| Compound | Symmetry | Functional | Remark | Result |
|---|---|---|---|---|
| Mo1 V2 Zn1 | #71 | HSE06 | - | computed electronic band gap 0.00 eV |
| Be1 H1 Sb1 Sr1 | #156 | PET-MAD-S 1.6 (machine-learned potential) | without LO-TO splitting | highest phonon wavenumber at q = 0 (without LO–TO splitting) 1517 cm-1 |
| Au7 Zn1 | #225 | PBEsol | - | computed electronic band gap 0.00 eV |
| Al1 Ga7 | #187 | PBEsol | - | formation enthalpy 0.03 eV/atom |